Simulation summary

compound	symmetry	case	functional	remark	relative energy vs. P$\bar{3}$m1 ordering [meV per atom]
ZrSi$_{3}$S$_{8}$	#12	-	r2SCAN+rVV10	doubtful: it includes the strain energy of another functional's geometry	0.647
intermetallic MnFe	#187	ordered P$\bar{6}$m2 structure with 56% unlike-atom pairs	MACE-MPA-0 (machine-learned potential)	-	79.57